DFT results

| compound | space group | theory | result |
|---|---|---|---|
| Hf3GeN2 | P63/mmc | r²SCAN | n(N 2p) per atom summed over filled states 4.1; normalized first moment of the occupied N 2p projected density of states about EF -5.88 eV |
| Mg2RhSn | P63/mmc | r²SCAN | n(Rh 4d) per atom summed over filled states 8.7; normalized first moment of the occupied Rh 4d projected density of states about EF -2.33 eV; n(Sn 5s) per atom summed over filled states 1.6; normalized first moment of the occupied Sn 5s projected density of states about EF -7.81 eV; n(Sn 5p) per atom summed over filled states 3.4; normalized first moment of the occupied Sn 5p projected density of states about EF -2.97 eV |
| La2Pd3AgAs4 | P-4m2 | r²SCAN | n(La 5d) per atom summed over filled states 2.1; normalized first moment of the occupied La 5d projected density of states about EF -2.94 eV; n(La 4f) per atom summed over filled states 0.2; normalized first moment of the occupied La 4f projected density of states about EF -1.86 eV; n(Pd 4d) per atom summed over filled states 9.2; normalized first moment of the occupied Pd 4d projected density of states about EF -3.68 eV |
| TiTa2NbC4 | P2/m | r²SCAN | n(Ti 3d) per atom summed over filled states 2.7; normalized first moment of the occupied Ti 3d projected density of states about EF -3.80 eV; n(Ta 5d) per atom summed over filled states 3.7; n(Nb 4d) per atom summed over filled states 3.9; n(C 2p) per atom summed over filled states 3.4; normalized first moment of the occupied C 2p projected density of states about EF -4.51 eV |
| C14H21NO4 | P-1 | r2SCAN+rVV10 | n(C 2p) per atom summed over filled states 2.8; VBM-referenced center of mass of the occupied C 2p partial DOS -5.48 eV; n(H 1s) per atom summed over filled states 0.6; VBM-referenced center of mass of the occupied H 1s partial DOS -5.46 eV; n(O 2p) per atom summed over filled states 4.3; VBM-referenced center of mass of the occupied O 2p partial DOS -4.27 eV |
| Ba2OSe | Cmc21 | r2SCAN+rVV10 | n(Ba 5p) per atom summed over filled states 6.0; VBM-referenced center of mass of the occupied Ba 5p partial DOS -11.38 eV; n(O 2p) per atom summed over filled states 5.4; VBM-referenced center of mass of the occupied O 2p partial DOS -0.98 eV; n(Se 4p) per atom summed over filled states 5.4; VBM-referenced center of mass of the occupied Se 4p partial DOS -0.67 eV |
| Ba2Pd4SnSb3 | P-4m2 | r²SCAN | n(Ba 5p) per atom summed over filled states 6.0; normalized first moment of the occupied Ba 5p projected density of states about EF -13.42 eV; n(Pd 4d) per atom summed over filled states 9.4; normalized first moment of the occupied Pd 4d projected density of states about EF -3.11 eV; n(Sn 5s) per atom summed over filled states 1.6; normalized first moment of the occupied Sn 5s projected density of states about EF -7.13 eV |
| ZrTi2Ni4Sb4 | I-42m | r²SCAN | n(Sb 5s) per atom summed over filled states 1.6; VBM-referenced center of mass of the occupied Sb 5s partial DOS -9.68 eV; n(Sb 5p) per atom summed over filled states 3.8; VBM-referenced center of mass of the occupied Sb 5p partial DOS -3.05 eV |
| PdAg4Au | C2/m | r²SCAN | n(Pd 4d) per atom summed over filled states 9.6; normalized first moment of the occupied Pd 4d projected density of states about EF -2.14 eV; n(Ag 4d) per atom summed over filled states 9.9; normalized first moment of the occupied Ag 4d projected density of states about EF -4.60 eV; n(Au 5d) per atom summed over filled states 9.8; normalized first moment of the occupied Au 5d projected density of states about EF -4.26 eV |
| C18H16FNO | P21 | r2SCAN+rVV10 | n(N 2p) per atom summed over filled states 3.2; VBM-referenced center of mass of the occupied N 2p partial DOS -4.29 eV; n(F 2p) per atom summed over filled states 5.2; VBM-referenced center of mass of the occupied F 2p partial DOS -5.96 eV |
| La5Ge2Bi | I4/mcm | r²SCAN | n(Ge 4p) per atom summed over filled states 2.9; normalized first moment of the occupied Ge 4p projected density of states about EF -1.70 eV; n(Bi 6s) per atom summed over filled states 1.6; normalized first moment of the occupied Bi 6s projected density of states about EF -10.88 eV; n(Bi 6p) per atom summed over filled states 3.7; normalized first moment of the occupied Bi 6p projected density of states about EF -2.48 eV |
| NiAlSn | F-43m | r²SCAN | n(Sn 5p) per atom summed over filled states 2.8; normalized first moment of the occupied Sn 5p projected density of states about EF -3.63 eV |
| La2FeCuN | P4/mmm | r²SCAN | n(La 5d) per atom summed over filled states 2.2; normalized first moment of the occupied La 5d projected density of states about EF -2.07 eV; n(La 4f) per atom summed over filled states 0.2; normalized first moment of the occupied La 4f projected density of states about EF -1.94 eV; n(Fe 3d) per atom summed over filled states 6.5; normalized first moment of the occupied Fe 3d projected density of states about EF -2.67 eV |
| Mo2Cu3Ga8 | I-43d | r²SCAN | n(Mo 4d) per atom summed over filled states 5.7; normalized first moment of the occupied Mo 4d projected density of states about EF -2.69 eV; n(Cu 3d) per atom summed over filled states 9.7; normalized first moment of the occupied Cu 3d projected density of states about EF -3.66 eV; n(Ga 4s) per atom summed over filled states 1.1; normalized first moment of the occupied Ga 4s projected density of states about EF -6.92 eV |
| Zr2RuRh | P4/mmm | r²SCAN | n(Zr 4d) per atom summed over filled states 2.9; normalized first moment of the occupied Zr 4d projected density of states about EF -3.15 eV; n(Ru 4d) per atom summed over filled states 7.4; normalized first moment of the occupied Ru 4d projected density of states about EF -3.00 eV; n(Rh 4d) per atom summed over filled states 8.3; normalized first moment of the occupied Rh 4d projected density of states about EF -3.34 eV |
| YCr4Fe8 | I4/mmm | r²SCAN | n(Y 4d) per atom summed over filled states 2.3; normalized first moment of the occupied Y 4d projected density of states about EF -2.35 eV; n(Cr 3d) per atom summed over filled states 5.2; normalized first moment of the occupied Cr 3d projected density of states about EF -2.03 eV; n(Fe 3d) per atom summed over filled states 6.7; normalized first moment of the occupied Fe 3d projected density of states about EF -2.56 eV |
| Ca3Bi2Te6 | R-3m | r2SCAN+rVV10 | n(Bi 6s) per atom summed over filled states 2.0; VBM-referenced center of mass of the occupied Bi 6s partial DOS -10.79 eV; n(Bi 6p) per atom summed over filled states 2.5; n(Te 5s) per atom summed over filled states 1.9; VBM-referenced center of mass of the occupied Te 5s partial DOS -10.61 eV; n(Te 5p) per atom summed over filled states 4.9 |
| PdAu4In2 | Cmmm | r²SCAN | n(In 5p) per atom summed over filled states 2.1; normalized first moment of the occupied In 5p projected density of states about EF -4.01 eV |
| La2Cu3InAl4 | P-4m2 | r²SCAN | n(In 5s) per atom summed over filled states 1.0; normalized first moment of the occupied In 5s projected density of states about EF -6.41 eV; n(In 5p) per atom summed over filled states 2.4; normalized first moment of the occupied In 5p projected density of states about EF -3.15 eV; n(Al 3p) per atom summed over filled states 2.3; normalized first moment of the occupied Al 3p projected density of states about EF -2.59 eV |
| Ca3Pt8In | R3m | r²SCAN | n(Pt 5d) per atom summed over filled states 9.1; normalized first moment of the occupied Pt 5d projected density of states about EF -3.36 eV; n(In 5s) per atom summed over filled states 1.5; normalized first moment of the occupied In 5s projected density of states about EF -5.07 eV; n(In 5p) per atom summed over filled states 2.0; normalized first moment of the occupied In 5p projected density of states about EF -4.12 eV |
| KCu2MnCl6 | C2/c | r2SCAN+U+rVV10 | n(K 3p) per atom summed over filled states 6.0; normalized first moment of the occupied K 3p projected density of states about EF -12.77 eV; n(Cu 3d) per atom summed over filled states 9.6; normalized first moment of the occupied Cu 3d projected density of states about EF -1.62 eV; n(Mn 3d) per atom summed over filled states 5.2; normalized first moment of the occupied Mn 3d projected density of states about EF -3.76 eV |
| Au6ZnGa2 | C2/m | r²SCAN | n(Au 5d) per atom summed over filled states 9.7; normalized first moment of the occupied Au 5d projected density of states about EF -4.66 eV; n(Zn 3d) per atom summed over filled states 10; normalized first moment of the occupied Zn 3d projected density of states about EF -7.53 eV; n(Ga 4s) per atom summed over filled states 1.4; normalized first moment of the occupied Ga 4s projected density of states about EF -6.46 eV |
| YMnCoGe2 | I-4m2 | r²SCAN | n(Ge 4s) per atom summed over filled states 1.4; normalized first moment of the occupied Ge 4s projected density of states about EF -9.50 eV; n(Ge 4p) per atom summed over filled states 3.2; normalized first moment of the occupied Ge 4p projected density of states about EF -3.52 eV |
| V2O2F3 | Cc | r2SCAN+U | n(V 3d) per atom summed over filled states 2.9; VBM-referenced center of mass of the occupied V 3d partial DOS -3.11 eV; n(O 2p) per atom summed over filled states 4.9; VBM-referenced center of mass of the occupied O 2p partial DOS -4.22 eV; n(F 2p) per atom summed over filled states 5.6; VBM-referenced center of mass of the occupied F 2p partial DOS -5.17 eV |